DFT results

Compound	Space group	Method	F<sub>vib</sub> including zero-point energy at 50 K [meV atom⁻¹]	F<sub>vib</sub> including zero-point energy at 100 K [meV atom⁻¹]	F<sub>vib</sub> including zero-point energy at 200 K [meV atom⁻¹]	F<sub>vib</sub> including zero-point energy at 298 K [meV atom⁻¹]	F<sub>vib</sub> including zero-point energy at 600 K [meV atom⁻¹]	F<sub>vib</sub> including zero-point energy at 1000 K [meV atom⁻¹]
silicon monotelluride (SiTe)	Cmc2<sub>1</sub>, #36	r²SCAN+rVV10	38	32	11	-20	-156	-394
Al<sub>2</sub>As<sub>2</sub>Cs<sub>2</sub>O<sub>7</sub>	Imm2, #44	DFT (r2SCAN)	66	62	47	25	-80	-274
AgHfSi2O7	C2	DFT (r2SCAN)	82	80	70	54	-28	-189
BiK<sub>3</sub>O<sub>4</sub>	P-1, #2	DFT (r2SCAN)	43	40	23	-4	-125	-343
ZrSnTe	P4/nmm	DFT (r2SCAN)	24	20	-3	-36	-184	-440
CH<sub>3</sub>KN<sub>2</sub>O	Pbca, #61	r²SCAN+rVV10	185	184	175	163	100	-24
Ba3Mn2IrO9	R-3m	r²SCAN+U	57	55	44	24	-74	-260
As<sub>2</sub>AuCuNa<sub>4</sub>	C2/m, #12	DFT (r2SCAN)	24	19	-5	-40	-190	-450